DFT results

- monoclinic (P21/c) HfO2 with Al on 12.5% of the cation sites and compensating vacancies on 3.12% of the O sites, with the dopants filling adjacent cation planes in turn, normal to the polar phase's a axis, stress-free, Hf28Al4O62 cell: HSE06 hybrid DFT tr(ε^S)/3 (static, relative) 17.3, lowest principal static dielectric constant at constant strain 14.3, middle principal static relative permittivity at fixed strain 17.5, largest principal low-frequency dielectric constant, clamped (fixed strain) 20.0